Pmn21 WTe2(001) on Pm-3m ScAl3(100) by r2SCAN+rVV10 -> W_sep 0.70 J/m², shortest interfacial contact distance 2.83 angstrom, ΔΦ (film relative to the substrate) 0.68 eV